DFT results

compound, space group, system, functional, remark, largest shift of a host atom [Å]
MnIn2SnO6, R3, "neutral H interstitial, 40-atom cell", PBEsol, -, 0.218
In6AlP5Sb2, P1, "neutral O at an interstitial site (O_i), 28 atoms per supercell", r2SCAN, -, 0.476
Y6In2O, Fm-3m, "neutral O interstitial, 36-atom cell", r2SCAN, -, 0.032
LaCu2InO4, P-3m1, "neutral O vacancy (site 2 of 2), 32-atom cell", HSE06, -, 0.385
ScSi2NbO8, I-4, "neutral F at an interstitial site (F_i), 48 atoms per supercell", r2SCAN, -, 1.030
Mg2FeO4, Fddd, "neutral native O interstitial (O_i), 28 atoms per supercell", r2SCAN, -, 0.563
KMnCl3, P21/m, "neutral native Mn interstitial (Mn_i), 30 atoms per supercell", r2SCAN, not the ground state, 1.687
VO, P4/nmm, "neutral H interstitial, 32-atom cell", r2SCAN, -, 0.526
MgZn2Se2Te, P21, "neutral H at an interstitial site (H_i), 24 atoms per supercell", r2SCAN, -, 0.896
CsHg2InTe4, I222, "neutral native Hg interstitial (Hg_i), 32 atoms per supercell", r2SCAN, -, 0.119
Cs3MnI5, I4/mcm, "neutral Cs interstitial, 36-atom cell", r2SCAN, -, 1.735
ScSbSe2Te, P1, "neutral native Se interstitial (Se_i), 40 atoms per supercell", r²SCAN+D3(BJ), -, 1.189
Y3Si4, Cmcm, "neutral Si-site vacancy (V_Si) (next to 2 Si), 28 atoms per supercell", r2SCAN, -, 0.096
La3Ir4P4, Immm, "neutral native La interstitial (La_i), 33 atoms per supercell", r2SCAN, -, 1.339
Zr3Ti2Pt3, P63/mcm, "neutral native Zr interstitial (Zr_i), 32 atoms per supercell", r2SCAN, -, 2.984
La4BiAsSe2, P2/m, "neutral Bi interstitial, 32-atom cell", r2SCAN, -, 2.526